transition-state theory on r²SCAN+rVV10 predicts that the reaction O-H* + O-B(OiPr)2* → (O)2B(OiPr)* + iPrOH (later ligand exchange; following O-H* + B(OiPr)3 → O-B(OiPr)2* + iPrOH; the grafted B is bonded to one O of the surface) on OH-functionalized amorphous SiO2 (4.1 groups/nm²) (1.45 nm² cell) (remark: this method missed its lab check on barriers; one patch of a glass that a learned potential made; the products lie above the transition state) has a log10 of the rate constant of crossing the barrier in s⁻¹ (100 °C) of 2.3, a log10 of the rate constant of crossing the barrier in s⁻¹ (200 °C) of 4.4, a log10 of the rate constant of crossing the barrier in s⁻¹ (300 °C) of 5.7 and a log10 of the rate constant of crossing the barrier in s⁻¹ (400 °C) of 6.7.

DD-PBE0 on HSE06 geometries predicts that the Zr_{Hf}–O_{i} center in polar orthorhombic HfO2 [Pca21] (charge -1, spin 1/2, about C1 symmetry, nucleus: Zr with 8 O at 2.05 to 2.32 Å, part of the defect, 4.3 Å from the atom with the most spin) (remark: this charge is never the stable one; the electron may be partly the host's own; the isotropic part lacks core polarization) has an axial ⁹¹Zr hyperfine coupling b (A∥ = a + 2b) of -4.82 MHz.